Simulation summary

VEuSe4 [I41/amd] by DFT-PBEsol → magnetic moment per atom 1.0 μB/atom
Fe2Ca2OS2F2 [I4/mmm], lattice parameters set to Sr2Fe2OS2F2 values by DFT-PBEsol (remark: doubtful) → magnetic moment per atom 0.8 μB/atom
Sn2VSe6 [P-3m1] by DFT (LDA) → magnetic moment per atom 0.1 μB/atom
MnSrSbF [P4/nmm], biaxial ε∥ = -0.75%, (001) plane by DFT-PBE → magnetic moment per atom 0.0 μB/atom
Co20Al3B6 [Fm-3m] by DFT-PBE → magnetic moment per atom 0.6 μB/atom; vs measured: saturation moment per atom 0.462 μB (tau (Cr23C6 type), per Co atom, extrapolated to 0 K and infinite field)
FeZnO2 [P4/mmm] by DFT (LDA) → magnetic moment per atom 0.7 μB/atom
CrAgSi2O6 [C2/c] by PBE+U → magnetic moment per atom 0.3 μB/atom
FeS [Fm-3m] by LDA (VWN) (remark: not the ground state) → magnetic moment per atom 1.2 μB/atom
MnScLi2F7 [Imma] by DFT-r2SCAN → magnetic moment per atom 0.0 μB/atom
LiCoF4 [P21/c], +2% uniaxial strain along [010] by DFT-PBE → magnetic moment per atom 0.0 μB/atom
FeMnGe [P63/mmc] by DFT-PBE → magnetic moment per atom 1.5 μB/atom
Ni3Mn3SbP2 [P-6] by DFT-PBE → magnetic moment per atom 0.8 μB/atom